[rev-vdW-DF2] Ge in place of one Si atom in the top plane of the Si-terminated tetragonal MoSi2(112) surface (remark: this method missed its lab check on pure metals): substitution energy (Ge taken from solid Ge, Si returned to solid Si) = -0.18 eV, segregation energy (from the like site 4.4 Å deep, negative if this site is favored) = -0.76 eV
[scalar-relativistic ωB97M-V] Ni–Ru pair (neutral atoms, isolated), lowest electronic state obtained, classical binary collision, repulsive part of the potential only, energy in the centre-of-mass frame (remark: not checked against measurements): momentum-transfer cross section (at 100 eV) = 3.75 Å², momentum-transfer cross section (at 300 eV) = 2.41 Å², momentum-transfer cross section (at 1000 eV) = 1.38 Å², momentum-transfer cross section (at 3000 eV) = 0.752 Å²
[PBEsol] (101) surface of α-cristobalite SiO2 with 4.9 Q³ silanols/nm², band of the bend of OH bonded to two Hf (the higher in wavenumber of 2 such; one mode per cell) at the reacting site after the step Hf-O-H* + HfCl4 → Hf-O-HfCl3* + HCl (earlier: HfCl4 binds at O-H and loses Cl as HCl, then H2O replaces the grafted group's Cl with OH, releasing HCl (three times)), lateral cell size 1.6 nm² (remark: not checked against measurements; the product may have lower forms): infrared intensity (per cell, field normal to the surface) = 60 km/mol
[PBE0-D3(BJ)] the gas-phase reaction Ti(C5Me5)(NMe2)3 → Ti(C5Me5)(NMe2)2 + NMe2 (remark: not checked against measurements): bond dissociation enthalpy at 298 K = 248.0 kJ/mol, reaction entropy at 298 K and 1 bar = 219 J/(mol K)
[transition-state theory with Eckart tunneling on PW6B95-D3(BJ)//ωB97X-D3(BJ)] formation of Ir(CH2CHCH2)(SiH3)2(CO)2 from Ir(CH2CHCH2)(CO)2 and Si2H6 by gas-phase oxidative addition (remark: the same calculation in ωB97M-V missed its lab check on rates; may be far slower at low pressure): log10 of the rate constant in cm³ molecule⁻¹ s⁻¹ (100 °C, high-pressure limit) = -18.5, log10 of the rate constant in cm³ molecule⁻¹ s⁻¹ (200 °C, high-pressure limit) = -17.8, log10 of the rate constant in cm³ molecule⁻¹ s⁻¹ (300 °C, high-pressure limit) = -17.2, log10 of the rate constant in cm³ molecule⁻¹ s⁻¹ (400 °C, high-pressure limit) = -16.9
[r²SCAN-D4//ωB97X-D3(BJ)] the gas-phase protolysis IrF6 + CH3CH(CH3)OH → Ir(CH3CH(CH3)O)F5 + HF (remark: the same calculation in ωB97M-V missed its lab check on activation energies; strong spin-orbit coupling is left out): activation enthalpy at 298 K (from separated reactants, quartet path) = 125.6 kJ/mol
[HSE06 on r²SCAN geometries] amorphous In-Ga oxide (In:Ga = 1:2), In atom (bonded to 5 O; 1.91 Å from the defect) at an O vacancy (charge +2; the missing O was bonded to 1 In and 2 Ga; nearest metals In at 1.9 Å, Ga at 2.0 Å, Ga at 2.1 Å, In at 3.3 Å and In at 3.4 Å) (remark: such values missed their lab check, which had only other elements; a learned potential made the glass; includes a lasting rearrangement of the glass; the sign means little, as η is near 1): quadrupole coupling C_Q of ¹¹⁵In = -325 MHz
[rev-vdW-DF2] CH3C(O)CHCCHC adsorbed on Ir(111) (remark: this method missed its lab check): formation energy (against CH4(g), H2O(g) and H2(g)) = 5.58 eV